crystal  symmetry  system  method  remark  result
EuPdTl2  Cmcm  (001) surface, ending in Tl over EuPd  r²SCAN  -  work function 3.78 eV
Sr₂NdTaO₆  P2₁/c, monoclinic  Ta vacancy defect  DD-RSH-CAM  4f levels left out  transition level above valence band (-3/-5) 3.27 eV; transition level below conduction band (-3/-5) 3.38 eV
SrZnPF  P4/nmm  P on F's site, in the growth that favours it most  r2SCAN with HSE06 band edges  -  formation energy with Fermi level in mid gap 3.17 eV
HfO2  Pca21  Si on Hf's site next to Ta on Hf's site  r²SCAN  some electrons of Si_Hf–Ta_Hf(-7) may be the host's own; Si_Hf–Ta_Hf(-7) may not be converged; some electrons of Ta_Hf(-5) may be the host's own; Ta_Hf(-5) may not be converged  binding energy (positive if they attract) (Si_Hf(-2) + Ta_Hf(-5) → Si_Hf–Ta_Hf(-7)) -0.81 eV